Compound & Space group & Functional & Result \\
\hline
Ti5W4 & I4/mmm & PET-OMAD-S (machine-learned potential) & lowest zone-centre optic mode frequency (negative when imaginary) 76.59 cm⁻¹ \\
tetragonal Al1 Fe3 Pt12 & P4/mmm & HISS & electronic DOS in a window of about ±0.4 eV centered on the Fermi energy 0.306 states/eV per atom; spin polarisation near the Fermi level -10.87 %; maximum atom-resolved spin moment 4.002 μ_B \\
rhombohedral Au1 Pd2 W1 & R$\bar{3}$m & GGA-PBEsol & atomic volume 15.4 Å^3/atom \\
monoclinic Cd2 Mg2 Se3 Te1 & Pm & PET-OMAD-S (machine-learned potential) & bulk modulus 45 GPa \\